Calculated properties

* rhombohedral Sc2C3N6 (R-3c), Sc-site Pb, 1 in every 8 substituted: DD-r2SCANH theoretical widest gap near the Fermi level 2.888 eV, theoretical gap between filled and empty levels 1.347 eV, net spin moment of the cell 1 μB, largest spin moment on one atom 0.187 μB